Relaxed structures from a DFT study of interstitial C near the interface of nitrided SiO2 on the polar faces of 4H-SiC

They can include metastable forms and reference structures, such as a clean host or a free molecule. Learned potentials proposed many of the starting structures, and made any amorphous part.

A periodic cell (C167H6N26O124Si244, charge -1, net moment 1 μB), relaxed in HSE06:
567
Lattice="10.6704 11.089 0 -11.524 11.089 0 -0.4669 -0.38 26.8402" pbc="T T T"
Si -1.201 9.485 0.28
C 0.151 8.009 0.445
C 7.552 11.796 0.564
C 3.265 7.315 0.704
C -3.574 11.793 0.683
C -9.504 13.169 0.737
C 1.598 13.161 0.74
C 2.851 18.389 0.715
C -0.235 19.033 0.693
C -0.978 2.951 0.815
C -4.774 6.54 0.78
N -2.793 8.824 0.802
C -1.419 14.038 0.837
C -5.213 17.626 0.768
C 1.185 5.106 0.876
N 8.358 8.798 0.913
N -5.722 9.584 0.914
N 5.388 9.582 0.897
N 10.533 10.981 0.922
N -0.567 11.056 0.873
N 4.569 12.484 0.949
C 0.771 16.156 0.89
N -1.88 5.855 0.997
N -8.665 10.263 0.973
N 2.428 10.286 0.954
N -6.534 12.484 0.966
N -4.445 14.709 1.004
N 6.655 14.715 0.987
N -7.352 15.393 1.003
N 3.755 15.39 1.004
N -2.294 16.926 1.035
Si -6.086 7.871 1.321
Si 5 7.874 1.321
Si 1.932 8.592 1.293
Si -4.02 10.015 1.319
Si 7.086 10.018 1.281
Si 9.293 12.235 1.332
Si 1.552 19.649 1.348
Si -1.491 20.384 1.31
Si 0.75 3.369 1.439
Si -2.335 4.167 1.435
Si 2.919 5.545 1.448
Si -0.209 6.343 1.424
Si -3.055 7.132 1.41
Si -6.976 10.773 1.402
Si 4.117 10.779 1.386
Si -9.96 11.429 1.387
Si 1.118 11.43 1.394
Si -1.808 12.24 1.382
Si -4.863 13.006 1.411
Si 6.243 13.009 1.367
Si -7.778 13.697 1.396
Si 3.321 13.694 1.391
Si 0.323 14.428 1.448
Si -3.497 18.178 1.426
Si -2.763 15.236 1.46
Si -5.701 15.881 1.459
Si 5.404 15.888 1.46
Si 2.504 16.617 1.452
Si -0.604 17.346 1.492
C -6.118 7.786 3.229
C 4.98 7.79 3.224
C 1.969 8.515 3.207
C -3.98 10.029 3.224
C 7.116 10.042 3.204
C 9.246 12.237 3.229
C 1.552 19.597 3.245
C -1.409 20.338 3.223
C 0.733 3.355 3.303
C -2.276 4.111 3.301
C 2.866 5.583 3.311
C -0.138 6.329 3.29
C -3.127 7.088 3.284
C -0.983 9.257 3.333
C -6.971 10.749 3.283
C 4.126 10.749 3.267
C -9.959 11.484 3.272
C 1.132 11.481 3.272
C -1.848 12.233 3.262
C -4.832 12.963 3.289
C 6.274 12.96 3.256
C -7.825 13.697 3.286
C 3.276 13.694 3.282
C 0.307 14.432 3.316
C -2.707 15.188 3.326
C -5.683 15.933 3.324
C 5.419 15.933 3.322
C 2.442 16.665 3.317
C -0.561 17.386 3.34
C -3.561 18.159 3.298
Si 0.288 1.626 3.895
Si 2.439 3.85 3.925
Si -0.56 4.602 3.907
Si -3.546 5.36 3.922
Si 4.566 6.079 3.919
Si 1.565 6.816 3.897
Si -1.408 7.605 3.906
Si -4.405 8.31 3.885
Si 6.684 8.312 3.877
Si -7.4 9.018 3.884
Si 3.678 9.019 3.863
Si 0.665 9.736 3.874
Si -2.235 10.46 3.856
Si 8.826 10.5 3.856
Si -5.254 11.235 3.905
Si 5.835 11.244 3.889
Si -8.249 11.974 3.913
Si 2.837 11.969 3.904
Si -0.14 12.699 3.913
Si -3.126 13.448 3.918
Si 7.971 13.464 3.894
Si -6.112 14.195 3.926
Si 4.989 14.194 3.911
Si 2.013 14.929 3.929
Si -0.989 15.657 3.94
Si -3.981 16.429 3.939
Si 4.144 17.165 3.922
Si 1.151 17.887 3.924
Si -1.848 18.638 3.919
Si 0.283 20.84 3.885
C 0.291 1.62 5.785
C 2.437 3.847 5.806
C -0.556 4.586 5.794
C -3.55 5.338 5.805
C 4.57 6.075 5.804
C 1.574 6.807 5.796
C -1.425 7.53 5.813
C -4.412 8.291 5.792
C 6.686 8.294 5.782
C -7.398 9.014 5.79
C 3.7 9.014 5.775
C 0.738 9.752 5.794
C -2.284 10.501 5.784
C 8.828 10.49 5.761
C -5.261 11.237 5.803
C 5.84 11.238 5.789
C -8.245 11.974 5.804
C 2.855 11.976 5.798
C -0.135 12.705 5.802
C -3.123 13.453 5.808
C 7.977 13.453 5.787
C -6.104 14.196 5.81
C 4.997 14.194 5.798
C 2.01 14.934 5.812
C -0.985 15.667 5.819
C -3.977 16.425 5.819
C 4.143 17.163 5.808
C 1.15 17.89 5.812
C -1.846 18.636 5.804
C 0.29 20.835 5.783
Si 0.724 3.351 6.404
Si -2.27 4.101 6.397
Si 2.861 5.58 6.412
Si -0.142 6.32 6.409
Si -3.121 7.059 6.426
Si -6.109 7.794 6.427
Si 4.982 7.797 6.417
Si 1.996 8.529 6.423
Si -0.987 9.267 6.389
Si -3.973 10.011 6.42
Si 7.12 10.01 6.408
Si -6.965 10.739 6.423
Si 4.13 10.738 6.41
Si -9.953 11.47 6.402
Si 1.149 11.462 6.407
Si -1.847 12.202 6.407
Si 9.254 12.211 6.392
Si -4.826 12.958 6.428
Si 6.273 12.96 6.416
Si -7.807 13.702 6.419
Si 3.293 13.698 6.415
Si 0.3 14.43 6.42
Si -2.701 15.182 6.418
Si -5.683 15.925 6.43
Si 5.419 15.924 6.422
Si 2.441 16.661 6.423
Si -0.564 17.402 6.418
Si -3.555 18.149 6.425
Si 1.572 19.612 6.431
Si -1.415 20.357 6.415
C -1.413 1.111 8.273
C 0.73 3.345 8.289
C -2.274 4.098 8.274
C -5.255 4.83 8.313
C 2.873 5.57 8.293
C -0.135 6.315 8.289
C -3.125 7.052 8.321
C -6.113 7.785 8.32
C 4.988 7.785 8.311
C -9.098 8.519 8.329
C 2.003 8.516 8.325
C -0.983 9.268 8.304
C -3.98 10.001 8.316
C 7.122 10.002 8.303
C -6.965 10.734 8.321
C 4.134 10.734 8.31
C -9.947 11.46 8.283
C 1.153 11.464 8.29
C -1.84 12.203 8.289
C -4.824 12.959 8.319
C 6.275 12.959 8.306
C -7.797 13.7 8.297
C 3.301 13.701 8.294
C 0.304 14.435 8.302
C -2.702 15.187 8.291
C -5.681 15.919 8.318
C 2.445 16.66 8.302
C -0.566 17.406 8.295
C -3.548 18.142 8.318
C -1.411 20.357 8.31
Si -1.01 2.846 8.858
Si -3.969 3.602 8.929
Si 4.139 4.335 8.947
Si 1.159 5.104 8.884
Si -1.833 5.814 8.926
Si -4.83 6.555 8.946
Si 6.267 6.554 8.944
Si 0.286 8.031 8.944
Si -2.686 8.781 8.938
Si 8.407 8.779 8.939
Si 5.415 9.502 8.942
Si -11.646 10.991 8.933
Si -0.548 10.988 8.934
Si -3.541 11.724 8.94
Si 7.555 11.726 8.929
Si -6.532 12.462 8.944
Si 4.566 12.462 8.934
Si -9.495 13.174 8.884
Si 1.604 13.174 8.89
Si -1.436 13.933 8.873
Si -4.398 14.688 8.941
Si 3.713 15.423 8.948
Si 0.732 16.192 8.894
Si -2.261 16.9 8.938
Si -7.814 7.286 8.961
Si 3.283 7.286 8.953
Si -5.682 9.501 8.953
Si -8.673 10.243 8.958
Si 2.424 10.241 8.951
Si -0.14 19.118 8.955
C -1.014 2.839 10.707
C 1.166 5.11 10.745
C -9.48 13.158 10.745
C -1.441 13.929 10.722
C -3.961 3.602 10.825
C -1.828 5.804 10.828
C -4.826 6.55 10.842
C -2.683 8.785 10.835
C 5.412 9.487 10.843
C -11.635 10.996 10.839
C -0.536 10.997 10.842
C -3.537 11.727 10.838
C 7.56 11.727 10.826
C -6.533 12.458 10.84
C 4.564 12.46 10.83
C 1.618 13.161 10.75
C -4.387 14.69 10.837
C 0.737 16.203 10.756
C -2.253 16.894 10.841
C -5.248 17.636 10.84
C -3.111 19.872 10.833
C -7.82 7.275 10.868
C 3.281 7.271 10.858
C 0.278 8.021 10.855
C -5.686 9.487 10.854
C -8.676 10.233 10.871
C 2.423 10.233 10.863
C -7.377 15.419 10.855
C 3.718 15.423 10.857
C -0.149 19.111 10.864
Si 0.73 3.338 11.134
Si 0.304 14.428 11.144
Si -1.39 1.149 11.428
Si -2.233 4.068 11.428
Si -3.107 7.053 11.428
Si 7.118 10.004 11.446
Si -1.816 12.236 11.439
Si -4.825 12.965 11.445
Si 6.272 12.967 11.431
Si -2.659 15.155 11.443
Si -3.534 18.141 11.436
Si -5.233 4.827 11.474
Si 2.846 5.542 11.481
Si -0.123 6.279 11.474
Si -6.113 7.755 11.496
Si 4.985 7.752 11.487
Si -9.115 8.499 11.49
Si 1.985 8.497 11.474
Si -0.979 9.286 11.471
Si -3.978 10.003 11.455
Si -6.958 10.729 11.466
Si 4.139 10.73 11.453
Si -9.936 11.488 11.502
Si 1.163 11.487 11.499
Si -7.821 13.692 11.459
Si 3.276 13.694 11.458
Si -5.66 15.914 11.479
Si 2.416 16.634 11.492
Si -0.548 17.37 11.493
Si -1.408 20.373 11.474
C 0.734 3.328 12.857
C 0.308 14.42 12.868
C -1.37 1.173 13.327
C -2.193 4.05 13.347
C -3.096 7.061 13.293
C -3.984 10.01 13.343
C 7.111 10.011 13.331
C 4.14 10.713 13.343
C -1.795 12.262 13.34
C -4.838 12.974 13.316
C 6.258 12.975 13.3
C -3.524 18.15 13.301
C -5.19 4.833 13.388
C 2.828 5.498 13.416
C -0.129 6.25 13.423
C -6.128 7.722 13.42
C 4.972 7.717 13.408
C -9.13 8.487 13.377
C 1.973 8.482 13.357
C -0.979 9.315 13.383
C -6.958 10.713 13.358
C -7.837 13.701 13.369
C 3.263 13.703 13.367
C -2.62 15.138 13.363
C -5.617 15.92 13.397
C 2.398 16.593 13.432
C -0.553 17.343 13.45
C -1.412 20.402 13.384
C -9.932 11.507 13.493
C 1.169 11.506 13.491
Si 0.358 1.842 13.883
Si -2.69 2.358 13.916
Si 2.21 3.736 13.873
Si -0.373 4.382 13.882
Si -3.43 5.333 13.91
Si -1.414 7.583 13.94
Si -7.414 8.984 13.934
Si 3.689 8.981 13.909
Si -2.291 10.555 13.947
Si 8.805 10.555 13.933
Si 5.832 11.251 13.931
Si -0.066 12.929 13.89
Si -3.116 13.445 13.935
Si 1.786 14.826 13.881
Si -0.798 15.471 13.898
Si -3.856 16.423 13.924
Si -4.394 8.264 13.966
Si 6.7 8.266 13.962
Si -5.263 11.25 13.951
Si -8.188 11.979 14.007
Si 2.912 11.979 13.999
Si -6.103 14.215 13.989
Si 4.997 14.217 13.979
Si -1.847 18.673 13.96
Si -6.543 5.961 14.054
Si 4.552 5.957 14.056
Si 1.566 6.726 14.052
Si -10.381 9.745 14.068
Si 0.729 9.739 14.058
Si 1.143 17.826 14.089
C 0.734 3.3 15.169
C 0.312 14.387 15.181
H -4.374 8.256 15.446
H 6.711 8.267 15.442
O -3.132 5.457 15.521
O 3.503 8.932 15.532
O -3.556 16.55 15.536
O -2.705 2.186 15.556
O -7.615 8.945 15.557
O -2.543 10.736 15.582
O 8.56 10.735 15.569
O -7.878 12.058 15.631
O 3.226 12.058 15.622
O -3.133 13.273 15.577
O 4.548 5.659 15.699
N -1.572 7.772 15.654
N -5.214 11.497 15.696
N 5.883 11.496 15.674
N -6.151 14.185 15.749
N 4.957 14.188 15.739
O 4.129 16.756 15.694
N -2.018 18.868 15.676
N 1.638 6.771 15.823
N 0.769 9.406 15.801
N 0.304 20.519 15.815
N 1.214 17.895 15.871
Si -3.593 11.837 16.207
Si 7.503 11.837 16.177
H 0.718 3.272 16.257
Si 2.156 8.4 16.254
Si -8.97 8.452 16.297
Si -6.46 12.549 16.292
Si 4.645 12.552 16.276
H 0.298 14.358 16.268
Si -2.086 6.314 16.406
Si -2.521 17.407 16.434
O -0.722 5.428 16.659
Si -0.583 8.756 16.677
Si -6.5 15.569 16.736
Si 4.605 15.575 16.723
O -1.148 16.534 16.692
Si -1.043 19.863 16.702
Si 0.627 6.233 17.14
Si 0.194 17.348 17.181
O -4.938 5.156 17.685
O -2.831 6.752 17.739
O 0.052 7.655 17.7
O -5.364 16.229 17.692
O -0.395 18.769 17.727
O 2.642 8.305 17.771
O -8.534 8.489 17.829
O -1.253 9.695 17.802
O -3.582 11.93 17.794
O 7.504 11.932 17.756
O 3.529 15.012 17.841
O -3.272 17.832 17.772
O -1.739 20.778 17.843
O -6.589 12.594 17.909
O 4.515 12.599 17.894
O -7.561 15.003 17.871
Si -4.179 6.321 18.5
Si -4.598 17.357 18.549
O 1.168 5.615 18.559
O 0.746 16.735 18.602
O -5.093 7.648 18.66
Si 3.59 13.654 18.736
O 0.392 0.603 18.809
O 6.001 7.581 18.765
Si -7.458 13.662 18.791
O -0.165 11.758 18.875
O 2.107 13.037 18.876
O -8.93 13.058 19.045
Si -1.044 10.431 19.218
O 2.052 10.36 19.183
Si -1.452 21.561 19.224
Si 2.492 8.806 19.279
O -5.063 10.313 19.317
O 6.123 10.26 19.305
Si -3.856 11.406 19.291
Si 7.238 11.441 19.26
Si -8.598 8.828 19.392
O -8.938 10.403 19.518
Si 1.336 11.782 19.492
Si -9.736 11.809 19.626
Si -5.519 8.795 19.721
Si 5.564 8.79 19.748
O -2.51 10.684 19.772
O 8.653 10.909 19.786
O -3.616 5.761 19.897
O 3.965 8.797 19.93
O -4.017 16.728 19.913
Si 0.723 6.329 19.985
O 1.47 7.793 20.039
O -7.104 8.68 19.979
Si 0.277 17.422 20.038
O -0.912 6.151 20.136
O 6.965 12.774 20.123
O -1.353 17.203 20.141
O 1.023 18.887 20.095
O -3.988 12.72 20.218
O 4.167 13.834 20.225
O -6.783 13.859 20.24
O -0.286 9.768 20.526
O -0.77 20.902 20.578
Si -2.267 5.456 20.736
O -2.162 3.826 20.836
Si -2.675 16.485 20.79
O -2.515 14.867 20.999
O -4.779 8.411 21.094
O 1.183 11.856 21.111
O 6.176 8.419 21.184
O -10.126 11.976 21.202
Si -3.182 2.656 21.32
O 1.291 5.608 21.322
O 0.788 16.715 21.408
Si -3.505 13.652 21.467
Si 4.698 13.663 21.74
Si 0.351 10.619 21.777
Si -6.311 13.633 21.771
Si -10.872 10.677 21.857
O 6.12 14.431 21.868
O -4.88 14.359 21.981
O 7.637 10.354 22.141
O -2.552 6.047 22.201
O -6.034 12.086 22.171
O 5.012 12.129 22.175
O -2.951 17.175 22.215
O -3.354 10.273 22.259
O -2.461 1.78 22.478
Si -4.438 9.113 22.491
Si 6.619 9.17 22.525
O -2.831 12.745 22.635
O -0.841 11.146 22.682
O -0.567 0.012 22.803
O -9.793 9.938 22.813
O 1.355 9.852 22.789
O -7.459 14.136 22.771
O 3.58 14.183 22.764
Si 1.329 5.705 22.929
Si 8.541 11.371 23
Si 0.865 16.821 23.016
Si -2.373 11.236 23.117
O -5.765 9.722 23.164
O 5.365 9.806 23.304
O 7.35 8.11 23.446
O 1.913 4.315 23.462
Si -3.368 6.497 23.498
O 2.276 6.892 23.464
O -3.827 8.022 23.459
Si -6.161 11.232 23.54
O 1.431 15.419 23.541
Si -3.779 17.649 23.496
O 1.877 17.986 23.472
O -0.116 5.944 23.591
Si 4.872 11.312 23.565
O -4.673 5.573 23.729
O -5.1 16.739 23.692
O -0.527 17.119 23.769
O -7.714 11.263 23.923
O 3.32 11.273 23.913
Si 3.237 3.612 24.025
Si 2.774 14.708 24.051
Si 2.058 10.324 24.181
Si -9.008 10.35 24.179
O -6.516 7.254 24.622
O 4.572 7.275 24.562
O 8.16 11.061 24.559
O 4.229 4.638 24.778
Si -5.803 5.815 24.849
Si 5.294 5.846 24.819
O -2.405 6.476 24.775
Si -8.1 7.493 24.793
Si 2.987 7.485 24.778
O -5.235 11.758 24.77
O 5.712 11.966 24.802
O 3.774 15.72 24.813
O -2.876 17.599 24.811
O -8.509 9.028 24.933
C -2.571 10.677 24.931
Si -0.918 5.952 24.993
O 2.566 9.016 24.957
O -9.958 11.213 25.149
O 1.089 11.199 25.124
O -8.867 13.611 25.068
O 2.232 13.583 25.073
Si -1.408 17.078 25.128
O -0.044 2.104 25.232
O -0.461 13.237 25.242
O -2.806 2.326 25.351
O -1.096 4.406 25.44
O -3.204 13.267 25.352
O -1.941 9.596 25.48
Si 7.174 11.932 25.526
O -1.609 15.499 25.487
Si 1.445 1.641 25.702
Si -3.854 11.765 25.668
Si 1.008 12.716 25.706
Si -1.349 2.866 25.835
Si -1.802 13.93 25.85
O -0.122 6.999 25.968
O 2.64 6.667 26.136
O 2.14 17.791 26.148
O -0.729 18.185 26.148
O -5.008 5.896 26.24
O -5.45 17.016 26.221
H 0.788 4.71 26.63
H 0.345 15.774 26.641
